linear response in PBEsol run on OsMn6Tc (No. 187) finished: electron-phonon coupling constant = 0.88